Ca3Pt4Zn7 (space group P-1), magnesium substituting for zinc (next to 3 Pt and 5 Zn), substitution level 1/14 by r²SCAN => substitutional energy -0.10 eV
ScInS3 (space group P2_1/m), freestanding sheet, 1L by r²SCAN+D3(BJ) => energy of cleavage 0.30 J/m^2
ZnLuAlSeTe3 (space group P1) by HSE06 => V/N 32.8 Å³/atom
NaIBr2 (space group P6_3/mmc) by GGA-PBEsol => harmonic mean of the directional hole effective masses 1.472 m₀, elastic constant C11 11.83 GPa, elastic constant C12 7.11 GPa, elastic constant C13 12.69 GPa, elastic constant C33 52.17 GPa